Calculated properties

Formula, Symmetry, Case, measured, Theory, Result
lead titanium oxide, "R3m, rhombohedral", lattice parameters set to PbHfO3 values, unstrained PbTiO3 (P4mm): refractive index = 2.6977 (at 589 nm), HSE06 hybrid DFT, strong-absorption onset (α = 10 μm⁻¹) 4.196 eV; optical reflectance for 589 nm light 18.43 %; refractive index at a wavelength of 589 nm 2.505; k at 589 nm 0.000; refractive index at a wavelength of 193 nm 2.239; k at 193 nm 1.479
Pb3CdSe4, Amm2, -, -, r2SCAN meta-GGA, strong-absorption onset (α = 10 μm⁻¹) 1.757 eV; optical reflectance for 589 nm light 46.86 %; refractive index at a wavelength of 589 nm 4.870; refractive index at a wavelength of 193 nm 1.025; k at 193 nm 1.721
PbTiAs2O8, C2/m, on the lattice of BaTiAs2O8, -, DD-PBE0, strong-absorption onset (α = 10 μm⁻¹) 5.371 eV; optical reflectance for 589 nm light 9.879 %; refractive index at a wavelength of 589 nm 1.917; k at 589 nm 0.000; refractive index at a wavelength of 193 nm 2.206; k at 193 nm 0.834
Ag2CaSiS4, "Pmn21, orthorhombic", under biaxial strain of +3% in the (001) plane, -, HSE06 hybrid DFT, strong-absorption onset (α = 10 μm⁻¹) 4.043 eV; optical reflectance for 589 nm light 16.20 %; refractive index at a wavelength of 589 nm 2.348; k at 589 nm 0.000; refractive index at a wavelength of 193 nm 2.286; k at 193 nm 1.329
In2AlBP4, Amm2, -, -, r2SCAN meta-GGA, strong-absorption onset (α = 10 μm⁻¹) 2.322 eV; optical reflectance for 589 nm light 31.70 %; refractive index at a wavelength of 589 nm 3.548; k at 589 nm 0.308; refractive index at a wavelength of 193 nm 1.451; k at 193 nm 2.799
antifluorite Mg2Ge, Fm-3m, -, refractive index = 3.73, PBEsol+D3(BJ), strong-absorption onset (α = 10 μm⁻¹) 1.876 eV; optical reflectance for 589 nm light 53.20 %; refractive index at a wavelength of 589 nm 6.043; k at 589 nm 1.430; refractive index at a wavelength of 193 nm 0.448; k at 193 nm 2.135
monoclinic Ba2BiTaO6, -, +1.5% uniaxial deformation along [001], -, r2SCAN meta-GGA, strong-absorption onset (α = 10 μm⁻¹) 3.655 eV; optical reflectance for 589 nm light 16.79 %; refractive index at a wavelength of 589 nm 2.389; k at 589 nm 0.000; refractive index at a wavelength of 193 nm 1.889; k at 193 nm 1.516
RhSnS, "P21/c, monoclinic", -, -, MS-PBEl, strong-absorption onset (α = 10 μm⁻¹) 0.976 eV; optical reflectance for 589 nm light 48.58 %; refractive index at a wavelength of 589 nm 4.508; k at 589 nm 2.176; refractive index at a wavelength of 193 nm 1.478; k at 193 nm 1.967
Pb5GeO8, "P-1, triclinic", -, -, LAK, strong-absorption onset (α = 10 μm⁻¹) 2.956 eV; optical reflectance for 589 nm light 19.41 %; refractive index at a wavelength of 589 nm 2.575; k at 589 nm 0.000; refractive index at a wavelength of 193 nm 1.747; k at 193 nm 1.463
LaCuS2, "P63/mmc, hexagonal", -, -, HSE06 hybrid DFT, strong-absorption onset (α = 10 μm⁻¹) 3.895 eV; optical reflectance for 589 nm light 14.36 %; refractive index at a wavelength of 589 nm 2.220; k at 589 nm 0.000; refractive index at a wavelength of 193 nm 2.200; k at 193 nm 1.363
TlRbSn2O3, "R-3m, rhombohedral", -, -, DD-PBE0, strong-absorption onset (α = 10 μm⁻¹) 2.409 eV; optical reflectance for 589 nm light 22.82 %; refractive index at a wavelength of 589 nm 2.829; k at 589 nm 0.037; refractive index at a wavelength of 193 nm 1.800; k at 193 nm 1.110
alpha-BaCu2Se2, -, under biaxial strain of +3% in the (001) plane, -, GW (G0W0@r2SCAN), strong-absorption onset (α = 10 μm⁻¹) 2.210 eV; optical reflectance for 589 nm light 29.34 %; refractive index at a wavelength of 589 nm 3.310; k at 589 nm 0.400; refractive index at a wavelength of 193 nm 2.348; k at 193 nm 1.863
MgCu2F8, "I422, tetragonal", -, -, GGA-PBEsol, strong-absorption onset (α = 10 μm⁻¹) 1.404 eV; optical reflectance for 589 nm light 14.39 %; refractive index at a wavelength of 589 nm 1.975; k at 589 nm 0.614; refractive index at a wavelength of 193 nm 1.072; k at 193 nm 0.023
Ba2SH2, "I4/mmm, tetragonal", -, -, DFT-LDA, strong-absorption onset (α = 10 μm⁻¹) 3.012 eV; optical reflectance for 589 nm light 19.74 %; refractive index at a wavelength of 589 nm 2.599; k at 589 nm 0.005; refractive index at a wavelength of 193 nm 1.525; k at 193 nm 1.582
CH6N3O4Re, "P-1, triclinic", at a pressure of 4 GPa, -, DD-RSH-CAM+SOC, strong-absorption onset (α = 10 μm⁻¹) 6.658 eV; optical reflectance for 589 nm light 8.227 %; refractive index at a wavelength of 589 nm 1.804; k at 589 nm 0.000; refractive index at a wavelength of 193 nm 2.266; k at 193 nm 0.099
CsKGe2As2, P3m1, -, -, SCAN0, strong-absorption onset (α = 10 μm⁻¹) 2.491 eV; optical reflectance for 589 nm light 28.75 %; refractive index at a wavelength of 589 nm 3.307; k at 589 nm 0.127; refractive index at a wavelength of 193 nm 1.500; k at 193 nm 2.035